Calculated properties

| Crystal | Case | Functional | Remark | Transition-state Al–N bond length for the bond being broken [angstrom] | abs(ν_imag) at the TS, rigid slab [1/cm] | net charge on the adsorbate at the saddle point (Bader partitioning) [e] | ΔE_ZPE‡ for the forward reaction [eV] |
|---|---|---|---|---|---|---|---|
| Al–N(CH3)2 bond cleavage in Al(N(CH3)2)I* to AlI* + N(CH3)2* on the Al-terminated (110) surface of D023-ZrAl3 | - | rev-vdW-DF2 | - | 3.13 | 123 | -0.99 | -0.04 |
| reaction AlH3(N(CH3)3)* → AlH3* + N(CH3)3* on Al/Ni-terminated NiAl(110) precovered with 3.0 Me-amd per nm² | 1.64 nm² cell, Me-amd: N,N'-dimethylacetamidinate | rev-vdW-DF2 | getting through the layer probably has a higher barrier | 2.68 | 36 | 0.27 | 0.01 |
| reaction Al(N(CH3)2)3* → Al(N(CH3)2)2* + N(CH3)2* on Al/Sc-terminated Al3Sc(111) precovered with 2.0 (MeCp) per nm² | 2.03 nm² surface supercell | rev-vdW-DF2 | the surface itself rearranges | 2.81 | 76 | -1.26 | -0.04 |
| surface dissociation of AlH(dmap)* into AlH* and dmap* on Al-terminated Ni2Al3(10-11) | dmap: 1-dimethylamino-2-propoxide | rev-vdW-DF2 | DFT didn't follow the whole path | 3.27 | 28 | -1.38 | -0.10 |